[r2SCAN+rVV10] F-substituted m-WO3(001), initially bare, with 1.8 O per nm² removed and 2 F added for each, 1.08 nm² surface cell (remark: from a provisional projection): mean ICOHP of the intact back bonds to O before the modification (surface W bonded to 1 F of the added atoms) = -6.62 eV, mean ICOHP of the intact back bonds to O after the modification (surface W bonded to 1 F of the added atoms) = -6.84 eV